Crystal	Space group	Method	Remark	Magnetic moment [μB/atom]
Ba1 Cd1 O4 Rb4	Cmc2₁	r2SCAN meta-GGA	-	0.00
Al9 Ti10	I4/mmm	r2SCAN meta-GGA	-	0.00
Pr2Al5Si	Amm2	r2SCAN meta-GGA	4f moments left out	0.00
Ba3 N1 S1	C2/m	HSE06 hybrid DFT	-	0.00
Cu1 Fe2 Li1 S3 Te1	P222₁	r2SCAN meta-GGA	-	0.00
Al1 Sn1 V8	R3̄m	DFT (PBE)	-	0.00
Ag1 Cl6 Cs2 Cu1	Fm3̄m	r²SCAN+rVV10	-	0.00
Cr1 Fe1 O4	Cmmm	r²SCAN+U	-	0.00
Ac1 Br6 Cs3	R3̄c	r²SCAN+rVV10	-	0.00
Lu1 O2 Rb1	P6₃/mmc	DFT (PBE)	-	0.00
Ni1 P1 Th1	P4/nmm	r2SCAN meta-GGA	-	0.00
Br1 I5 Mg1 Th1	P1	r²SCAN+U+rVV10	-	0.00
MnI₂·2H₂O	Pmm2	r²SCAN+rVV10	-	0.00
Cl3 Ir2 Te2 Tl1	Cmcm	r²SCAN+rVV10	-	0.00
La1 Na1 Se2	R3̄m	HSEsol	-	0.00
Y1 Zn2	Imma	DFT (PBE)	-	0.00